DFT results

At the r2SCAN on HSE06 geometries level, a Si–Zr defect pair (SiHf–ZrHf) in polar orthorhombic HfO₂ in Pca2₁ (charge -1, spin 1/2, about C1 symmetry, nucleus: Zr with 7 O at 2.06 to 2.26 Å, part of the defect, 3.26 Å from the atom with the most spin) (remark: the electron may be partly the host's own) shows a ⁹¹Zr quadrupole coupling constant CQ of 25.6 MHz and a net spin within the atom's Voronoi cell of 0.008 electrons.
At the r2SCAN+rVV10 level, a surface O atom (bonded to H and Si, and to V of the adsorbate; level with the adsorbate-free surface's top heavy atom) beside the adsorbed product of the step O-VO(OiPr)2* + H → O-VO(OiPr)(OCMe2)* + H2 (earlier: VO(OiPr)3 binds at O-H and loses OiPr as iPrOH) on silanol-terminated SiO₂ (α-cristobalite, (101) face) with 4.9 single ≡Si–OH sites per nm² (θ = 0.61 nm⁻²) (remark: the product may have lower forms) shows an O-H bond distance of 0.97 Å, an O-Si bond distance of 1.66 Å and an O–V bond length to the adsorbate of 2.28 Å.